{"formula": "clean NiSi(010) surface (indexed in Pnma with b as the shortest axis)", "case": "Nb atom (in Cl3Nb; bonded to 3 Cl, and to 4 Si and 4 Ni of the surface) of reacted NbCl5 (split into Cl3Nb (on Ni and Si), Cl (on Si) and Cl (on Ni and Si)), at a coverage of 0.89/nm²", "xc": "RPBE ΔSCF on r2SCAN+rVV10 geometries", "remark": "not checked against measurements; the thin slab distorts; the surface is metastable, as it has a lower form; other products may be lower; less sure for a transition metal in a compound", "XPS chemical shift of Nb 3d5/2 vs. Nb bonded to 5 Cl in NbCl5(g) (adsorbate-free surface work function added) [eV]": -6.19}